[HSE06] Ru5RhPt2 (P3m1), (11-20) surface, 6.8 Å film: work function = 4.6 eV
[r2SCAN] intermetallic RhNi₃(001) slab (#59), 8.8-Å-thick slab: work function = 4.8 eV
[r2SCAN] VNiGe (vanadium nickel germanide) (#62), (010) slab, 3.6-Å-thick slab: work function = 4.6 eV
[WC] SrAgCu₂Sb₂ (strontium silver copper antimonide) (#164), (101̄0) slab, 15.2-Å-thick slab: work function = 4.2 eV
[HSEsol] L21 AlTiZr₂(110) slab, 4.8-Å-thick slab: work function = 3.7 eV
[PBEsol] Hf4CN (I41md), (110) surface, 10.7 Å film: work function = 3.4 eV
[PBEsol] intermetallic Mg₅Y(101) slab (#123), 13.3-Å-thick slab: work function = 3.6 eV
[PBEsol] intermetallic Sr₂CaAu₂(101) slab (#127), 11.8-Å-thick slab: work function = 2.8 eV
[HSE06] intermetallic Nb₄W₅(100) slab (#139), 19.2-Å-thick slab: work function = 3.9 eV
[PBEsol] intermetallic Fe₃Al₂(010) slab (#43), 9.2-Å-thick slab: work function = 4.5 eV
[r2SCAN] Mg2Tl (P-62m), (10-10) surface, 7.0 Å film: work function = 3.9 eV
[r2SCAN] Hf₂ZnSi (hafnium zinc silicide) (#11), (110) slab, 8.9-Å-thick slab: work function = 4.0 eV
[r2SCAN] La₃Bi₂S (lanthanum bismuth sulfide) (#164), (112̄0) slab, 4.5-Å-thick slab: work function = 2.9 eV
[r2SCAN+SOC] Zr5Te4 (I4/m), (001) surface, 5.7 Å film: work function = 3.6 eV
[rev-vdW-DF2] Y5Ir4In (P4/mmm), (110) surface, 7.1 Å film: work function = 3.9 eV
[LDA] Mg2GaGe (P21/m), (010) surface, 7.9 Å film: work function = 4.3 eV
[r2SCAN] intermetallic RhAu₄, (101)-oriented film, ~10 Å slab cut parallel to {531} of the cubic parent structure, with Ag occupying the outermost Au sites: work function = 4.7 eV
[PBEsol] Ir₂CaSiGe(100) slab (#107), 6.2-Å-thick slab: work function = 4.4 eV
[EV93] BaAs3 (P21/c), (010) surface, 11.7 Å film: work function = 3.5 eV
[HSE06] intermetallic Be₆NiZn(112̄0) slab (#166), 7.3-Å-thick slab: work function = 5.0 eV
[PBEsol] intermetallic TiMo₂Al(110) slab (#216), 11.0-Å-thick slab: work function = 4.6 eV
[HISS] RhBaTeO₆, (112̄0)-oriented film, roughly 8 angstroms thick, using the ordered phase's crystallographic axes, outermost oxygen atoms replaced by sulfur (remark: doubtful: this k-mesh is coarse for a metal): work function = 6.1 eV
[HSE06] intermetallic ZnGa₄Al₅(110) slab (#10), 4.1-Å-thick slab (remark: doubtful): work function = 4.2 eV
[r2SCAN] Hf₂NiC (hafnium nickel carbide) (#63), (001) slab, 10.1-Å-thick slab: work function = 3.7 eV